{"compound": "amorphous InGaZnO4", "system": "Ga atom (with a share of the trapped electrons; neighbours O at 1.85, 1.87 and 1.91 Å; nearest metal In at 2.68 Å; 3.06 Å from the defect) at an O vacancy holding one H (charge -1; as H on metal; the missing O was bonded to 1 In, 2 Ga and 1 Zn; nearest metals Zn at 1.9 Å, Ga at 1.9 Å, In at 2.5 Å, Ga at 2.9 Å and Ga at 3.1 Å)", "method": "HSE06 on r2SCAN geometries", "remark": "such values missed their lab check; a learned potential made the glass; it may ionize in a larger cell; metals trap two of the electrons, and in HSE06 such forms are almost never as stable as charge +1; includes a lasting rearrangement of the glass; the sign means little, as η is near 1", "⁷¹Ga quadrupole coupling constant (C_Q) [MHz]": 16.9, "EFG asymmetry parameter η": 0.87}